We ran DFT (PBE) on Mo3Pt [Pm-3m] and found that its lowest optical-branch frequency at the BZ center (negative for an imaginary mode) is 135.4 cm^-1.